## ScInN2 [Pmmn]
DFT (r2SCAN) results
E_form: -1.05 eV atom⁻¹

## Hg2ZnCdSTe3 [Amm2], -1.6% biaxial strain in the (001) plane
DFT (r2SCAN) results
a: 4.371 Å
b: 8.754 Å
lattice constant c: 12.85 Å
crystallographic density Dx: 6.715 g/cm^3
mean NN distance: 2.604 Å
shortest bond length from Te to its first coordination sphere: 2.607 Å

## AgLiY2Sr2Se6 [Amm2]
hybrid DFT (HSE06) results
calculated energy band gap: 2.29 eV

## AlRu3Ti2 [P4/mmm], +1.2% biaxial strain in the (001) plane
DFT (r2SCAN) results
strain-induced change in total energy: 5.711 meV per atom
average in-plane normal stress (+ tensile, − compressive): 5.343 GPa

## ordered CdS0.6Se0.4 [R3m]
hybrid DFT (HSE06) results
calculated energy band gap: 1.61 eV

## Ca2Rh3Cd [R-3m], on the lattice of Ca2Rh3Zn
hybrid DFT (HSE06) results
electronic density of states near the Fermi level (within about 0.2 eV): 0.335 states/eV per atom

## C [Fd-3m], +1.2% uniaxial strain along [111]
HSE12s results
calculated energy band gap: 5.33 eV
lab value: unstrained C (diamond, Fd-3m): band gap = 5.5 eV (300 K)

## Au3Na2KSbP [R3m], -0.8% biaxial strain in the (0001) plane
DFT (r2SCAN) results
remark: without LO-TO splitting
highest optical phonon frequency at Γ: 328 1/cm